{"formula": "Y6Ge3Se2S", "sg": "C2/m", "case": "-0.75% biaxial strain in the (001) plane", "xc": "r²SCAN", "remark": "without LO-TO splitting", "highest zone-center phonon frequency [cm-1]": 224}
{"formula": "GaPt2Zr", "sg": "P63/mmc, No. 194", "xc": "PET-MAD-S 1.6 (machine-learned potential)", "remark": "without LO-TO splitting", "highest zone-center phonon frequency [cm-1]": 212}
{"formula": "AgIrZn2", "sg": "I-4m2, No. 119", "xc": "GGA-PBEsol", "remark": "without LO-TO splitting", "highest zone-center phonon frequency [cm-1]": 200}
{"formula": "SiGe4C", "sg": "I-4m2", "case": "at 3 GPa", "xc": "GGA-PBEsol", "remark": "without LO-TO splitting", "highest zone-center phonon frequency [cm-1]": 542}
{"formula": "Ga4AlBAs6", "sg": "P3m1", "xc": "GGA-PBEsol", "remark": "without LO-TO splitting", "highest zone-center phonon frequency [cm-1]": 619}
{"formula": "AlGaNP", "sg": "P1, No. 1", "xc": "r²SCAN", "remark": "without LO-TO splitting", "highest zone-center phonon frequency [cm-1]": 674}
{"formula": "NaAgCdPbO4", "sg": "I-4", "xc": "r²SCAN", "remark": "without LO-TO splitting", "highest zone-center phonon frequency [cm-1]": 543}
{"formula": "RhZn", "sg": "Pm-3m, No. 221", "case": "in the RhAl lattice", "xc": "r²SCAN", "remark": "without LO-TO splitting", "highest zone-center phonon frequency [cm-1]": 232}
{"formula": "In2Rh", "sg": "Cmc21, No. 36", "case": "under uniaxial strain of +3% in the [001] direction", "xc": "HSE", "remark": "without LO-TO splitting", "highest zone-center phonon frequency [cm-1]": 222}
{"formula": "CoNiPt2", "sg": "P2/m, No. 10", "xc": "SevenNet-l3i5 (machine-learned potential)", "remark": "without LO-TO splitting", "highest zone-center phonon frequency [cm-1]": 269}
{"formula": "Mg2Se7Zn5", "sg": "R3m, No. 160", "xc": "GGA-PBEsol", "remark": "without LO-TO splitting", "highest zone-center phonon frequency [cm-1]": 328}
{"formula": "Be3S3SeZn", "sg": "P3m1, No. 156", "xc": "GGA-PBEsol", "remark": "without LO-TO splitting", "highest zone-center phonon frequency [cm-1]": 628}